DFT results

Calculations on a niobium substitutional on platinum (site 1 of 2) in a sheet of HfTiPt2Se8 (1 in 4) with HISS yield an E_vac − E_VBM of 5.92 eV.
Calculations on the (100) surface of Cs2NiBr5 (space group I4mm) (15.0 Å film) with HISS yield an E_vac − E_VBM of 7.23 eV.
With DFT (LDA), we obtain for a neutral O vacancy (site 1 of 3) in a sheet of PdN2O6 (36-atom cell) (remark: doubtful) an E_vac − E_VBM of 7.28 eV.
Calculations on a sheet of NiCl2 (space group P63mc) (1 layer) with rVV10 yield an E_vac − E_VBM of 6.82 eV.
With DFT-PBEsol, we obtain for a (110)-oriented surface of orthorhombic Tl2Cu2SnSe4 (space group #42) (4.0 Å film) an E_vac − E_VBM of 5.08 eV.
Calculations on a sheet of Bi5SbS2Te7 (space group Cm) (2 layers) with r²SCAN+rVV10 yield an E_vac − E_VBM of 5.41 eV.
With HISS, we obtain for the (010) surface of MgCd2STe2 (space group Imm2) (6.6 Å film) an E_vac − E_VBM of 6.32 eV.
Calculations on the (010) surface of MgCd4Se5 (space group Cm) (6.4 Å film) with r²SCAN+D4 yield an E_vac − E_VBM of 5.96 eV.
Calculations on a sheet of Zr2Se3Te with r²SCAN+rVV10 yield an E_vac − E_VBM of 5.59 eV.
With DFT-HSE06, we obtain for a (10-10) film of Cs2CaCdI6 (about 7 Å thick, with Br for the outermost I) an E_vac − E_VBM of 6.06 eV.
Calculations on a nanosheet of monoclinic Hf2VS4Se2 (space group #12) (1 layer) with HSEsol yield an E_vac − E_VBM of 6.21 eV.
With r²SCAN+D3(BJ)-ATM, we obtain for a (110)-oriented surface of monoclinic Nb2Te3 (space group #11) (9.5 Å film) an E_vac − E_VBM of 3.87 eV.
With HSE03, we obtain for the (001) surface of InHBr (space group C2/m) (13.4 Å film) an E_vac − E_VBM of 5.46 eV.
With WC, we obtain for the (001) surface of AlP (space group P42/mnm) (11.7 Å film) an E_vac − E_VBM of 5.60 eV.
With PBEsol+D3(BJ), we obtain for a (110)-oriented surface of tetragonal ordered Sn0.5Ge0.25Si0.25 (space group #122) (8.6 Å film, hydrogen-capped) an E_vac − E_VBM of 4.49 eV.
With DFT-HSE06, we obtain for a (010)-oriented surface of monoclinic InGa3N2As2 (space group #8) (3.6 Å film) an E_vac − E_VBM of 5.78 eV.
Calculations on the (001) surface of Na2TiO3 (space group C2/c) (7.5 Å film) with DFT-r2SCAN yield an E_vac − E_VBM of 5.30 eV.
Measurements on CdTe (F-43m) find an ionisation energy of 5.8 eV. With DFT-r2SCAN, we obtain for a (010)-oriented surface of orthorhombic cadmium telluride (space group #61) (9.2 Å film) an E_vac − E_VBM of 5.69 eV.
Calculations on a sheet of Na2ZrCl6 (space group R-3) (3 layers) with HSEsol yield an E_vac − E_VBM of 8.99 eV.
With DFT-HSE06, we obtain for a (11-20)-oriented surface of trigonal CsNaCd2Sb2 (space group #164) (7.3 Å film) (remark: doubtful: this k-mesh is coarse for a metal) an E_vac − E_VBM of 3.81 eV.
With GAM, we obtain for a (10-10)-oriented surface of trigonal Ga3N2P (space group #157) (15.3 Å film) an E_vac − E_VBM of 5.46 eV.
With r²SCAN+rVV10, we obtain for a (11-20)-oriented surface of rhombohedral potassium hexafluoroiridate(V) (space group #166) (11.4 Å film) an E_vac − E_VBM of 7.23 eV.
With DFT-PBEsol, we obtain for the (001) surface of LiInSi2O6 (space group C2/c) (5.1 Å film) an E_vac − E_VBM of 6.05 eV.
Calculations on the (10-10) surface of Be3N2 (space group P63/mmc) (7.4 Å film) with r²SCAN+D3(BJ)-ATM yield an E_vac − E_VBM of 5.16 eV.
Calculations on a nanosheet of copper sulfate with DFT-HSE06 yield an E_vac − E_VBM of 9.05 eV.
Calculations on a (100)-oriented surface of monoclinic CaBiS2Cl (space group #12) (13.2 Å film) with BEEF-vdW yield an E_vac − E_VBM of 5.69 eV.
Calculations on the (001) surface of BaNiSi (space group Cmce) (3.8 Å film) with DFT-HSE06 (remark: doubtful: this k-mesh is coarse for a metal) yield an E_vac − E_VBM of 4.61 eV.
Calculations on a (101) film of Ca3W2N6 (about 8 Å thick (on the ordered crystal's own axes), with P for the outermost N) with DFT-r2SCAN yield an E_vac − E_VBM of 5.25 eV.
Calculations on a (010)-oriented surface of monoclinic CaZnTeO5 (space group #15) (9.2 Å film) with HISS+SOC yield an E_vac − E_VBM of 7.78 eV.
With HSE12, we obtain for a nanosheet of monoclinic Pt3TeS2Se3 (space group #8) (3 layers) (remark: doubtful) an E_vac − E_VBM of 4.90 eV.
With DFT-r2SCAN, we obtain for a (110)-oriented surface of cubic BaSrSi (space group #216) (10.9 Å film) an E_vac − E_VBM of 2.63 eV.
Calculations on a (11-20)-oriented surface of rhombohedral PdNiF6 (space group #148) (7.4 Å film) with DFT-r2SCAN yield an E_vac − E_VBM of 8.70 eV.